crystal	system	functional	remark	result
(CH3)2NNH2 adsorbed on Ru(0001) precovered with 3.1 Me-amd per nm²	1.59 nm² cell, Me-amd: N,N'-dimethylacetamidinate	rev-vdW-DF2	this method missed its lab check on clean surfaces	E_ad (negative = bound) -0.35 eV
SiH2I2 adsorbed on Si-terminated tetragonal WSi2(112) precovered with 4.0 N(CH3)2 per nm²	in-plane cell area 1.24 nm²	rev-vdW-DF2	this method missed its lab check on clean surfaces	E_ad (negative = bound) -0.38 eV; shift in adsorption energy vs. the clean surface (positive if weaker) 0.26 eV
Al(N(CH3)2)2(CH3O) adsorbed on Al-terminated D023-ZrAl3(110)	-	r2SCAN+rVV10//rev-vdW-DF2	the same calculation in rev-vdW-DF2 missed its lab check	E_ad (negative = bound) -3.66 eV; E_form (ref. Al(s), CH4(g), NH3(g), H2O(g), H2(g)) 0.69 eV
bare m-ZrO2(-111) with adsorbed C2H2	molecular adsorbate, areal density 0.75 nm⁻²	rev-vdW-DF2//r2SCAN+rVV10	-	energy of adsorption, negative when adsorption is favorable -0.92 eV
AlH3(N(CH3)3) on RhAl(110) (Al/Rh termination) pre-covered by 3.0 CH2CHCH2 per nm²	in-plane cell area 1.01 nm²	RPBE//rev-vdW-DF2	the same calculation in rev-vdW-DF2 missed its lab check on clean surfaces	E_ad (negative = bound) -1.01 eV
XeF2 on Ge(100)-(2×1) where every dimer carries one OH on one atom and one H on the other, the OH always on the same side of the row	molecular adsorbate, areal density 0.78 nm⁻²	rev-vdW-DF2//r2SCAN+rVV10	not checked against measurements; at best metastable, as a reacted form is lower in r2SCAN+rVV10	energy of adsorption, negative when adsorption is favorable -0.42 eV
Al(CH3CH(CH2)CH3)3 adsorbed on Al/Ni-terminated NiAl(110) precovered with 1.8 dmap per nm²	1.64 nm² cell, dmap: 1-dimethylamino-2-propoxide	r2SCAN+rVV10//rev-vdW-DF2	the same calculation in rev-vdW-DF2 missed its lab check on clean surfaces	E_ad (negative = bound) -0.73 eV
TaCl5 on GaN(0001), top Ga atoms three-quarters OH-terminated and one-quarter H2O-terminated	molecular adsorbate, areal density 0.95 nm⁻²	ωB97M-V//r2SCAN+rVV10	not checked against measurements; the slab has an unscreened polarization field; the surface is metastable, as it has a lower form; a bond of the surface opens	energy of adsorption, negative when adsorption is favorable -1.83 eV
Al(CH3)3 at Al-terminated TiAl(110) (γ phase) precovered by 6.6 I per nm²	in-plane cell area 1.37 nm²	rev-vdW-DF2	this method missed its lab check on clean surfaces; the surface itself rearranges; may include a further rebuilding of the surface	E_ad (negative = bound) -0.53 eV
adsorbed SiH2(CH3)2 on W(110)	-	optB88-vdW//rev-vdW-DF2	the same calculation in rev-vdW-DF2 missed its lab check	E_ad (negative = bound) -2.14 eV; energy of formation from CH4(g), SiH4(g) and H2(g) -1.68 eV
MoO2I2 adsorbed on Zn-precovered Mo(110) with 14.3 Zn atoms per nm²	in-plane cell area 1.12 nm²	rev-vdW-DF2	this method missed its lab check on clean surfaces; an adsorbed state may be short-lived; it may split as it lands	E_ad (negative = bound) -1.62 eV; shift in adsorption energy vs. the clean surface (positive if weaker) 4.66 eV
RuO4 on a fluorinated rutile SnO2(110) slab with 4.7 terminal and 4.7 bridging F per square nanometre	molecular adsorbate, areal density 0.78 nm⁻²	HSE06-D3//r2SCAN+rVV10	not checked against measurements; depends on the slab's thickness	energy of adsorption, negative when adsorption is favorable -0.48 eV
ZnEt2 adsorbed on fluorinated bixbyite Y2O3(111), with 9.3 F per nm²	molecular adsorbate, areal density 0.52 nm⁻²	RPBE-D3//r2SCAN+rVV10	not checked against measurements; one of several forms of this termination	energy of adsorption, negative when adsorption is favorable -0.55 eV
ZrCl4 adsorbed on GaAs(110), with one OH on each top Ga and one H on each top As	coverage 0.74 per nm², intact	HSE06-D3//r2SCAN+rVV10	not checked against measurements; the surface is metastable, as it has a lower form; at best metastable, as a reacted form is lower in r2SCAN+rVV10	energy of adsorption, negative when adsorption is favorable -1.84 eV
GeH4 on the fully Si–Cl terminated Si(111) surface	molecular adsorbate, areal density 0.87 nm⁻²	ωB97M-V//r2SCAN+rVV10	not checked against measurements	energy of adsorption, negative when adsorption is favorable -0.17 eV
Zr(NEtMe)4 adsorbed on bare Si0.5Ge0.5(100), with buckled dimers (p(2×2))	coverage 0.41 per nm², intact	r2SCAN+rVV10	this method missed its lab check; partly dissociated, with a bond stretched by over 18%; one random arrangement of the alloy	energy of adsorption, negative when adsorption is favorable -3.91 eV
SiH3Cl adsorbed on Si-terminated TaSi2(10-12) precovered with 9.2 Cl per nm²	1.53 nm² cell	r2SCAN+rVV10//rev-vdW-DF2	the same calculation in rev-vdW-DF2 missed its lab check on clean surfaces; the surface itself rearranges; the layer rearranges into a lower form than its reference; may include a further rebuilding of the surface; the layer is metastable	E_ad (negative = bound) -0.25 eV
N2H4/Ti(0001), clean surface	molecular adsorbate, areal density 0.84 nm⁻²	rev-vdW-DF2	the same calculation in r2SCAN+rVV10 missed its lab check; the program warned about an electronic state; at best metastable, as a reacted form is lower in r2SCAN+rVV10	energy of adsorption, negative when adsorption is favorable -1.70 eV
Rh(Me-amd)(CO)2 adsorbed on Rh(111) precovered with 5.1 C2H5 per nm²	1.57 nm² cell, Me-amd: N,N'-dimethylacetamidinate	RPBE//rev-vdW-DF2	the same calculation in rev-vdW-DF2 missed its lab check on clean surfaces; a ligand is bound by another atom than usual	E_ad (negative = bound) 1.78 eV; shift in adsorption energy vs. the clean surface (positive if weaker) 2.75 eV
CO2/α-cristobalite SiO2(101) with 4.9 F nm⁻²	molecular adsorbate, areal density 0.61 nm⁻²	RPBE-D3//r2SCAN+rVV10	not checked against measurements	energy of adsorption, negative when adsorption is favorable -0.19 eV
C2H4 adsorbed on an amorphous HfO2 surface carrying 6.7 F per nm²	molecular adsorbate, areal density 0.84 nm⁻²	HSE06-D3//r2SCAN+rVV10	not checked against measurements; one small patch, and a learned potential made the glass; the surface is metastable, as it has a lower form	energy of adsorption, negative when adsorption is favorable -0.65 eV
SiH3N(CH3)2 on Ru/Si-terminated CsCl-type RuSi(110) precovered with 7.2 Cl atoms per square nanometre	in-plane cell area 0.97 nm²	r2SCAN+rVV10//rev-vdW-DF2	the same calculation in rev-vdW-DF2 missed its lab check on clean surfaces; the surface itself rearranges; the layer rearranges into a higher form than its reference, and a lower one may exist	E_ad (negative = bound) -1.32 eV
(CH3)3CNH2 adsorbed on HfN(100) exposing both Hf and N atoms	-	r2SCAN+rVV10//rev-vdW-DF2	the same calculation in rev-vdW-DF2 missed its lab check	E_ad (negative = bound) -1.45 eV; energy of formation from CH4(g), NH3(g) and H2(g) 1.48 eV
atomic I adsorbed on Co/Si-terminated CoSi(100) precovered with 8.5 Cl per nm²	1.17 nm² cell	optB88-vdW//rev-vdW-DF2	the same calculation in rev-vdW-DF2 missed its lab check on clean surfaces; the surface itself rearranges; the layer rearranges into a higher form than its reference, and a lower one may exist	E_ad (negative = bound) -0.94 eV; shift in adsorption energy vs. the clean surface (positive if weaker) 1.74 eV
SiHCl3* on Ni/Si-terminated NiSi(111) with 1.9 EtCp/nm²	in-plane cell area 1.54 nm²	RPBE//rev-vdW-DF2	the same calculation in rev-vdW-DF2 missed its lab check on clean surfaces	E_ad (negative = bound) 0.31 eV
PH3 on the (0001) face of β-Si3N4 with surface densities of 6.0 nm⁻² Cl and 6.0 nm⁻² NH	molecular adsorbate, areal density 0.67 nm⁻²	ωB97M-V//r2SCAN+rVV10	not checked against measurements	energy of adsorption, negative when adsorption is favorable -0.18 eV
PF3 adsorbed on Si-terminated IrSi(011) (axes b < a < c) precovered with 10.2 P per nm²	in-plane cell area 1.57 nm²	r2SCAN+rVV10//rev-vdW-DF2	the same calculation in rev-vdW-DF2 missed its lab check on clean surfaces; the surface itself rearranges; the layer rearranges into a higher form than its reference, and a lower one may exist	E_ad (negative = bound) -0.80 eV; shift in adsorption energy vs. the clean surface (positive if weaker) 0.89 eV
HBr/Ag(111), clean surface	molecular adsorbate, areal density 0.87 nm⁻²	rev-vdW-DF2	the same calculation in r2SCAN+rVV10 missed its lab check	energy of adsorption, negative when adsorption is favorable -0.22 eV
atomic Cl adsorbed on hydroxylated wurtzite ZnO(0001), with 5.6 bridging OH per nm²	adsorbate surface density 0.92 × 10¹⁸ m⁻²	r2SCAN+rVV10	not checked against measurements; the program warned about an electronic state; a self-trapped state could be lower; the gap nearly closes, so it's sensitive to the cell and method; the slab has an unscreened polarization field; a bond of the surface opens	energy of adsorption, negative when adsorption is favorable -2.31 eV; binding energy relative to ½ Cl2 (negative = more stable than ½ Cl2) -1.00 eV
SiCl3F adsorbed on Si-terminated ZrSi2(021) (axes c < a < b)	-	optB88-vdW//rev-vdW-DF2	the same calculation in rev-vdW-DF2 missed its lab check	E_ad (negative = bound) -0.46 eV; formation energy (gas-phase reference states: HF, SiH4, HCl, H2) -4.22 eV
bare m-WO3(001) with adsorbed HBr	molecular adsorbate, areal density 0.92 nm⁻²	RPBE-D3//r2SCAN+rVV10	not checked against measurements; at best metastable, as a reacted form is lower in r2SCAN+rVV10	energy of adsorption, negative when adsorption is favorable -0.39 eV
Ir(EtCp)(chd) adsorbed on Ir(211) precovered with 7.7 NH per nm²	1.82 nm² cell, chd: 1,3-cyclohexadiene	optB88-vdW//rev-vdW-DF2	the same calculation in rev-vdW-DF2 missed its lab check on clean surfaces; an adsorbate's ring lies on the surface, and has nearly left its metal	E_ad (negative = bound) -1.82 eV